PtCuAg2 [Pmm2, no. 25] / r2SCAN / mean Bader basin volume (Pt): 18.3 Å³ / mean Bader basin volume (Cu): 11.7 Å³ / mean Bader basin volume (Ag): 15.7 Å³
La3AgMn4O12 [P2] / r²SCAN+U / mean Bader basin volume (Ag): 16.7 Å³ / mean Bader basin volume (La): 16.9 Å³ / mean Bader basin volume (Mn): 6.9 Å³ / mean Bader basin volume (O): 11.2 Å³
Ga2TeSeS [Cc, no. 9] / r²SCAN+rVV10 / mean Bader basin volume (Ga): 14.9 Å³ / mean Bader basin volume (Te): 38.1 Å³ / mean Bader basin volume (Se): 30.3 Å³ / mean Bader basin volume (S): 28.1 Å³
C24H12B2N4O4 [P-1, no. 2] / r²SCAN+rVV10 / mean Bader basin volume (C): 10.0 Å³ / mean Bader basin volume (H): 6.4 Å³ / mean Bader basin volume (B): 5.9 Å³ / mean Bader basin volume (O): 17.0 Å³ / mean Bader basin volume (N): 21.6 Å³
La11Cu4Zn9 [Cmmm, no. 65] / r2SCAN / mean Bader basin volume (La): 24.8 Å³ / mean Bader basin volume (Cu): 20.9 Å³ / mean Bader basin volume (Zn): 25.5 Å³
AgGaSn [P4/nmm, no. 129] / r2SCAN / mean Bader basin volume (Ag): 20.1 Å³ / mean Bader basin volume (Ga): 17.4 Å³ / mean Bader basin volume (Sn): 24.9 Å³
FeSnCl4 [P21/c, no. 14] / r²SCAN+U+rVV10 / mean Bader basin volume (Fe): 10.9 Å³ / mean Bader basin volume (Sn): 23.7 Å³ / mean Bader basin volume (Cl): 28.9 Å³
ordered Fr2Te0.5Se0.5 [P4/mmm, no. 123] / r²SCAN+rVV10 / mean Bader basin volume (Fr): 47.3 Å³ / mean Bader basin volume (Te): 63.3 Å³ / mean Bader basin volume (Se): 51.5 Å³
ScCoSb [P-62m, no. 189] / r2SCAN / mean Bader basin volume (Sc): 11.4 Å³ / mean Bader basin volume (Co): 15.7 Å³ / mean Bader basin volume (Sb): 26.7 Å³
Hf2Ta2C3 [C2/m, no. 12] / r2SCAN / mean Bader basin volume (Hf): 13.8 Å³ / mean Bader basin volume (Ta): 13.6 Å³ / mean Bader basin volume (C): 12.5 Å³
MnAsO4 [P21/c, no. 14] / r²SCAN+U / mean Bader basin volume (Mn): 8.4 Å³ / mean Bader basin volume (As): 7.5 Å³ / mean Bader basin volume (O): 14.1 Å³
GaAl2Ge [R3m, no. 160] / r2SCAN / mean Bader basin volume (Ga): 24.1 Å³ / mean Bader basin volume (Al): 11.4 Å³ / mean Bader basin volume (Ge): 28.6 Å³
Sc6PuO12 [R-3] / r²SCAN+U / mean Bader basin volume (Sc): 8.6 Å³ / mean Bader basin volume (Pu): 13.7 Å³ / mean Bader basin volume (O): 13.3 Å³
ordered Ba0.5Sr0.5PdAs2 [Amm2, no. 38] / r2SCAN / mean Bader basin volume (Ba): 25.4 Å³ / mean Bader basin volume (Sr): 19.4 Å³ / mean Bader basin volume (Pd): 19.9 Å³ / mean Bader basin volume (As): 24.6 Å³
NaAlO2 [Pna21, no. 33] / r2SCAN / mean Bader basin volume (Na): 8.7 Å³ / mean Bader basin volume (Al): 3.5 Å³ / mean Bader basin volume (O): 18.4 Å³
FrLaHgSe3 [Cmcm, no. 63] / r²SCAN+rVV10 / mean Bader basin volume (Fr): 42.7 Å³ / mean Bader basin volume (La): 21.8 Å³ / mean Bader basin volume (Hg): 25.1 Å³ / mean Bader basin volume (Se): 37.8 Å³